{"compound": "C28H12F2I2N4S12", "space_group": "P-1", "method": "r2SCAN+rVV10", "electrons per atom (filled shells, S 3p)": 3.7, "band centre from the Fermi level (filled shells, S 3p) [eV]": -4.98, "electrons per atom (filled shells, I 5p)": 4.7, "band centre from the Fermi level (filled shells, I 5p) [eV]": -3.30, "electrons per atom (filled shells, F 2p)": 5.0, "band centre from the Fermi level (filled shells, F 2p) [eV]": -7.16}
{"compound": "MoOF", "space_group": "C2/m", "method": "r2SCAN+U+rVV10", "hole density of states mass [m_e]": 6.3, "effective density of valence states at 300 K [per cm³]": 4e+20, "distance to the next valence band of its spin [eV]": 0.48}
{"compound": "CuRhF5", "space_group": "C2/c", "method": "r2SCAN+rVV10", "gap slope with pressure [meV/GPa]": -51.6, "theoretical gap slope with log volume [eV]": 1.22, "theoretical least direct gap slope with log volume [eV]": 1.20, "log moment slope with log volume": 0.08, "hydrostatic bulk modulus [GPa]": 23.7}
{"compound": "Y2Fe2Ga2C", "space_group": "C2/m", "method": "r2SCAN", "mean Bader basin volume (Y) [Å³]": 15.3, "mean Bader basin volume (Fe) [Å³]": 14.4, "mean Bader basin volume (Ga) [Å³]": 22.1, "mean Bader basin volume (C) [Å³]": 14.4}